Calculated properties

tetragonal Cs$_{2}$ZnSnTe$_{4}$ (space group I-42m); r2SCAN; G-modulus 10 GPa; tensile modulus 24 GPa
cubic Sc$_{11}$Ir$_{4}$ (space group Fm-3m); r2SCAN; G-modulus 36 GPa; tensile modulus 97 GPa
orthorhombic nickel(II) orthosilicate (space group Pnma); r2SCAN+U; G-modulus 81 GPa; tensile modulus 208 GPa [experiment: shear modulus 80.7 GPa (olivine, single crystal, 298 K, Hill average of single-crystal constants, Brillouin scattering)]
In4Sb3N (space group P-43m); r2SCAN; G-modulus 13 GPa; tensile modulus 36 GPa
TiRhZn (space group P-3m1); r2SCAN; G-modulus 65 GPa; tensile modulus 173 GPa
PbNb2O6 (space group C2/m); r2SCAN; G-modulus 45 GPa; tensile modulus 116 GPa [experiment: PbNb2O6 (Amm2): Young's modulus 45 GPa (ceramic, approximate, longitudinal direction, ultrasonic frequency)]
tetragonal Ag$_{2}$MgSiS$_{4}$ (space group I-42m); r2SCAN+rVV10; G-modulus 17 GPa; tensile modulus 46 GPa
CaS3O10 (space group P21/c); r2SCAN; G-modulus 20 GPa; tensile modulus 48 GPa
monoclinic CrNi$_{15}$Sb$_{4}$ (space group P2$_{1}$/m); r2SCAN; G-modulus 66 GPa; tensile modulus 177 GPa
LaGeSe3 (space group P21/c); r2SCAN+rVV10; G-modulus 22 GPa; tensile modulus 57 GPa
monoclinic Rb$_{4}$RuO$_{4}$ (space group C2/m); r2SCAN; G-modulus 15 GPa; tensile modulus 39 GPa
tetragonal TaPd$_{12}$In$_{3}$ (space group P4/mmm); r2SCAN; G-modulus 64 GPa; tensile modulus 170 GPa
rhombohedral ordered Hg$_{0.8}$Cd$_{0.2}$Te$_{0.2}$Se$_{0.8}$ (space group R3m); r2SCAN+rVV10; G-modulus 12 GPa; tensile modulus 34 GPa
GaTi2F9 (space group P-3m1); r2SCAN; G-modulus 48 GPa; tensile modulus 127 GPa
Zr4CoAg (space group P4/mmm); r2SCAN; G-modulus 53 GPa; tensile modulus 136 GPa
triclinic CuIn$_{24}$As$_{7}$Se$_{48}$ (space group P1); r2SCAN+rVV10; G-modulus 9 GPa; tensile modulus 26 GPa
W5Se2 (space group I4/mmm); r2SCAN+rVV10; G-modulus 45 GPa; tensile modulus 119 GPa
trigonal BiInTe (space group P-3m1); r2SCAN; G-modulus 10 GPa; tensile modulus 26 GPa
monoclinic CdC$_{6}$O$_{4}$N$_{2}$H$_{2}$ (space group P2$_{1}$/c); r2SCAN+rVV10; G-modulus 14 GPa; tensile modulus 35 GPa
orthorhombic MoGa$_{2}$ (space group Cmcm); r2SCAN; G-modulus 107 GPa; tensile modulus 264 GPa
cubic Nb$_{3}$Zn$_{2}$N (space group P4$_{1}$32); r2SCAN; G-modulus 121 GPa; tensile modulus 304 GPa
HgSb2 (space group P-3m1); r2SCAN+rVV10; G-modulus 17 GPa; tensile modulus 43 GPa
tetragonal NaNdO$_{2}$ (space group I4$_{1}$/amd); r2SCAN; G-modulus 46 GPa; tensile modulus 118 GPa
monoclinic Lu$_{2}$MgTe$_{4}$ (space group P2/m); r2SCAN+rVV10; G-modulus 27 GPa; tensile modulus 68 GPa